DFT results

Crystal; Case; Theory; Remark; 0 K thermochemical threshold energy [eV]
gas-phase dissociative ionization e⁻ + SnH2(OMe)2 → SnH2(OMe) + OCH3⁺ (rearranged) + 2 e⁻; -; B2GP-PLYP-D3(BJ)//ωB97X-D3(BJ); not checked against measurements; 10.55
the gas-phase dissociative ionization e⁻ + ZrBr → Zr⁺ + Br + 2 e⁻; -; r2SCAN-D4//ωB97X-D3(BJ); "not checked against measurements; includes a large, rough spin-orbit shift; a ground state's spin is unsure; an atom's spin-orbit lowering may be too small"; 10.82
electron-attachment-induced fragmentation of vapor-phase C2F5CN into CF2CF2CN⁻ and neutral F; parent molecule: pentafluoropropionitrile; B2GP-PLYP-D3(BJ)//ωB97X-D3(BJ); not checked against measurements; 2.96
gas-phase ion-pair formation e⁻ + SiEtF2 → SiEtF⁺ + F⁻ + e⁻; -; r2SCAN-D4//ωB97X-D3(BJ); not checked against measurements; 10.44
the gas-phase dissociative ionization e⁻ + InH3(PMe3) → InH3⁺ (as loosely held pieces) + PMe3 + 2 e⁻; -; CCSD(T)//ωB97X-D3(BJ); not checked against measurements; 10.48
gas-phase ion-pair formation e⁻ + nOctSH → CH3CH2CH2CH2CH2CH2CH2CH2S⁺ (rearranged) + H⁻ + e⁻; parent molecule: 1-octanethiol; ωB97M-V//ωB97X-D3(BJ); not checked against measurements; 9.44
the gas-phase dissociative electron attachment e⁻ + SnF2I → SnF2⁻ + I; -; r2SCAN-D4//ωB97X-D3(BJ); not checked against measurements; -0.41
gas-phase dissociative electron attachment e⁻ + Ti(NEtMe) → Ti + NEtMe⁻; -; CCSD(T)//ωB97X-D3(BJ); "not checked against measurements; a ground state's spin is unsure"; 2.20
gas-phase dissociative ionization e⁻ + AlH2(vinyl) → AlH2 + C2H3⁺ + 2 e⁻; -; ωB97M-V//ωB97X-D3(BJ); not checked against measurements; 12.42
gas-phase ion-pair formation e⁻ + GaCpMe → GaMe⁺ + Cp⁻ + e⁻; -; r2SCAN-D4//ωB97X-D3(BJ); not checked against measurements; 7.40
gas-phase dissociative electron attachment e⁻ + IrCp(cod) → IrCp⁻ + cod; cod: 1,5-cyclooctadiene; B2GP-PLYP-D3(BJ)//ωB97X-D3(BJ); not checked against measurements; 4.52
gas-phase dissociative ionization e⁻ + GaH(NMe2) → GaH⁺ + NMe2 + 2 e⁻; -; ωB97M-V//ωB97X-D3(BJ); not checked against measurements; 9.99
gas-phase ion-pair formation e⁻ + RuCp(SiH3)(CO)2 → RuCp(SiH3)(CO)⁻ (rearranged) + CO⁺ + e⁻; -; ωB97M-V//ωB97X-D3(BJ); not checked against measurements; 14.72
dissociative ionization of gaseous SnF3(OH) by electron impact to give SnF3 + OH⁺ + 2 e⁻; -; PBE0-D3(BJ)//ωB97X-D3(BJ); not checked against measurements; 16.43
gas-phase dissociative ionization e⁻ + InMe(NMe3) → In(NMe3)⁺ + CH3 + 2 e⁻; -; ωB97M-V//ωB97X-D3(BJ); not checked against measurements; 7.08
formation of the HOPHO2⁺/H⁻ ion pair (cation rearranged) in electron collisions with free H3PO3 molecules; parent molecule: phosphonic acid; B2GP-PLYP-D3(BJ)//ωB97X-D3(BJ); not checked against measurements; 11.41
gas-phase dissociative ionization e⁻ + SiMe3(OEt) → SiMe2(OEt) + CH3⁺ + 2 e⁻; -; CCSD(T)//ωB97X-D3(BJ); not checked against measurements; 13.79
reaction SnF2Cl(g) + e⁻ → SnF2⁺(g) + Cl(g) + 2e⁻; -; B2GP-PLYP-D3(BJ)//ωB97X-D3(BJ); not checked against measurements; 12.59
reaction SnHBr3(g) + e⁻ → SnBr3⁺(g) + H(g) + 2e⁻; -; ωB97M-V//ωB97X-D3(BJ); not checked against measurements; 11.08
gas-phase dissociative electron attachment e⁻ + Sn(OEt) → Sn⁻ + OEt; -; r2SCAN-D4//ωB97X-D3(BJ); "not checked against measurements; a structure keeps a stray imaginary mode"; 1.68
SiHI2 + H⁻ channel of DEA to gaseous SiH2I2; -; CCSD(T)//ωB97X-D3(BJ); not checked against measurements; 2.97
gas-phase dissociative electron attachment e⁻ + ZnMe(dmp) → ZnMe⁻ + dmp; dmp: 3-dimethylaminopropyl; B2GP-PLYP-D3(BJ)//ωB97X-D3(BJ); not checked against measurements; 2.55
gas-phase ion-pair formation e⁻ + Rh(EtCp)(C2H4)2 → Rh(C2H4)2⁺ + EtCp⁻ + e⁻; -; PBE0-D3(BJ)//ωB97X-D3(BJ); "not checked against measurements; a ground state's spin is unsure"; 8.62
gas-phase DEA channel TiCl3(NH2) + e⁻ → TiCl3⁻ + NH2; -; CCSD(T)//ωB97X-D3(BJ); "not checked against measurements; a large triples correction"; 1.59
the gas-phase dissociative ionization e⁻ + ZnCl2(NCMe) → ZnCl(NCMe) + Cl⁺ + 2 e⁻; NCMe: acetonitrile; r2SCAN-D4//ωB97X-D3(BJ); not checked against measurements; 17.58
the gas-phase dissociative electron attachment e⁻ + CoOBr → CoBr + O⁻; -; B2GP-PLYP-D3(BJ)//ωB97X-D3(BJ); "not checked against measurements; spin-contaminated; an electronic state is unsure"; 3.46
formation of rearranged Ga(O2CH)2⁻ and neutral O2CH by DEA to gaseous Ga(O2CH)3; -; r2SCAN-D4//ωB97X-D3(BJ); not checked against measurements; 1.80
gas-phase ion-pair formation e⁻ + Ir(Me-amd)2 → Ir(Me-amd)⁺ + Me-amd⁻ + e⁻; Me-amd: N,N'-dimethylacetamidinato; r2SCAN-D4//ωB97X-D3(BJ); not checked against measurements; 9.35
the gas-phase dissociative ionization e⁻ + YCl3(PH3) → YCl3 + PH3⁺ + 2 e⁻; -; PBE0-D3(BJ)//ωB97X-D3(BJ); not checked against measurements; 10.59
gas-phase ion-pair formation e⁻ + AlMe2(NEtMe) → AlMe2⁻ + NEtMe⁺ (rearranged) + e⁻; -; B2GP-PLYP-D3(BJ)//ωB97X-D3(BJ); not checked against measurements; 8.41
reaction BCl3(AsH3)(g) + e⁻ → BCl2(AsH3)⁺(g) + Cl(g) + 2e⁻; -; PBE0-D3(BJ)//ωB97X-D3(BJ); not checked against measurements; 10.59
formation of the ZrS⁺/S⁻ ion pair in electron collisions with free ZrS2 molecules; -; B2GP-PLYP-D3(BJ)//ωB97X-D3(BJ); not checked against measurements; 10.01